Simulation summary

compound, symmetry, functional, remark, formation energy referenced to the C2/m phases of TeSe2 and NbSe2 [meV per atom]
NbTe3Se8, C2/m, HSE06+D3(BJ), doubtful: the cell and its end members may not have kept one structure, 58.45